DFT results

NaLiHgTe2 in P-4m2 was studied in PET-OMAD-S (machine-learned potential), where its E_f equals -0.52 eV per atom.

rhombohedral Ba₃Sn₃SiGe₂ in #155 was studied in DFT-PBE, where its E_f equals -0.45 eV per atom.

CsCl-type CoFe was studied in DFT (LDA), where its E_f equals 0.02 eV per atom.

Within DFT-PBEsol, cubic ordered Si₀.₅Sn₀.₅ in #225 is found to have an E_f of 0.26 eV per atom.

rhombohedral GeBiSbSe₄ in #160 was studied in r2SCAN+rVV10, where its E_f equals -0.29 eV per atom.

Within PET-MAD-S 1.6 (machine-learned potential), In5P3As2 in R3m is found to have an E_f of -0.37 eV per atom.

NbMo3 in Pm-3m was studied in DFT-PBE, where its E_f equals 0.42 eV per atom.

trigonal W₂MoSe₉ in #164 was studied in DFT-PBEsol, where its E_f equals 0.22 eV per atom.

Within RPBE, AgSbTeSe in R3m (remark: doubtful: it includes the strain energy of another functional's geometry) is found to have an E_f of -0.09 eV per atom.

monoclinic ordered Sn₀.₁₂₅Si₀.₃₇₅Ge₀.₅ in #6 was studied in PET-MAD-S 1.6 (machine-learned potential), where its E_f equals 0.07 eV per atom.

Within PET-OMAD-S (machine-learned potential), cubic MgIn₃ in #221 is found to have an E_f of -0.06 eV per atom.

Within DFT-PBE, anatase-type ZrO2 in I41/amd is found to have an E_f of -3.45 eV per atom. Measurements on ZrO2 (phase not stated) find a formation enthalpy of -1097 kJ/mol (298 K).